Ca₂O₆RhSb (P2₁/c) was studied in DFT (r2SCAN), where its electric field gradient (EFG) Vzz at calcium nuclei equals -2.58 ×10²¹ V/m², its (Vxx − Vyy)/Vzz at the Ca site equals 0.26, its Ca quadrupolar coupling constant CQ (absolute value) equals 2.54 MHz, its maximum calcium nuclear quadrupole resonance (NQR) frequency equals 0.542 MHz, its electric field gradient (EFG) Vzz at rhodium nuclei equals 0.64 ×10²¹ V/m² and its (Vxx − Vyy)/Vzz at the Rh site equals 0.87. Within r²SCAN+rVV10, Ba6RhI3Br2 (C2/m) is found to have an electric field gradient (EFG) Vzz at rhodium nuclei of -1.93 ×10²¹ V/m², a (Vxx − Vyy)/Vzz at the Rh site of 0.84, an electric field gradient (EFG) Vzz at bromine nuclei of 0.30 ×10²¹ V/m², a (Vxx − Vyy)/Vzz at the Br site of 0.43, a Br quadrupolar coupling constant CQ (absolute value) of 2.21 MHz and a maximum bromine nuclear quadrupole resonance (NQR) frequency of 1.14 MHz.